Simulation summary

Task: estimate the GGA-PBEsol result for polar o-ZrO₂ with 6.25% of the cations replaced by Ce ((001) film at -2% biaxial strain, one quasi-random Zr30Ce2O64 cell, uniform polarization reversal through the tetragonal structure) (remark: the same calculation in r2SCAN+rVV10 missed its lab check; real films switch at far lower fields).
Answer: intrinsic coercive field for forward switching, from the steepest slope of the energy path 8.6 MV/cm and Ec,int from the path's maximum slope, backward direction 8.1 MV/cm

Q: What does LAK + Boltzmann transport with a constant mean free path give for LiSr2Ge3 in Fddd (r2SCAN structure, axes a < b < c) (remark: not checked against measurements; its Fermi surface is small, so slight doping could change this greatly)?
A: The three-axis average of the transverse orbital MR at a field-mean free path product of 100 T nm is 3.5 %, the three-axis average of the transverse orbital MR at a field-mean free path product of 1000 T nm is 130 %, the ordinary (orbital) longitudinal magnetoresistance averaged over three axes at a field–mean-free-path product of 100 T nm is 1.4 % and the ordinary (orbital) longitudinal magnetoresistance averaged over three axes at a field–mean-free-path product of 1000 T nm is 15 %.